{"formula": "ordered In0.25Al0.75P", "sg": "P-43m, No. 215", "case": "Pb substituting for Al (Pb(Al)), alloy with an ordered atomic arrangement", "xc": "DD-RSH-CAM", "d_min(Pb–P), q = +1 [Å]": 2.57, "off-centre displacement of the Pb atom at charge +1 [Å]": 0.00, "d_min(Pb–P), q = -1 [Å]": 2.75, "off-centre displacement of the Pb atom at charge -1 [Å]": 0.17}